Computed values

cubic ZrPdAuZn in F-43m; r2SCAN; 4d orbital population per Zr atom (occupied states) 3.2; centre of gravity of the occupied Zr 4d states with respect to the Fermi energy -2.80 eV; 4d orbital population per Pd atom (occupied states) 9.3; centre of gravity of the occupied Pd 4d states with respect to the Fermi energy -3.34 eV; 5d orbital population per Au atom (occupied states) 9.6; centre of gravity of the occupied Au 5d states with respect to the Fermi energy -5.42 eV